First-principles data

Within hybrid DFT (HSE06), vacant As site near the boundary between HfO$_{2}$ and GaAs(110) (5.0 Å into the GaAs from interface 1, the upper (110) face of GaAs against HfO$_{2}$, site bonded to 4 Ga) (remark: one site in one model; this method missed its lab check) is found to have a transition level above valence band of GaAs (+1/-1) of 0.75 eV, a transition level below conduction band of GaAs (+1/-1) of 0.50 eV, a transition level above valence band of amorphous HfO2 (+1/-1) of 4.18 eV and a transition level below conduction band of amorphous HfO2 (+1/-1) of 1.38 eV.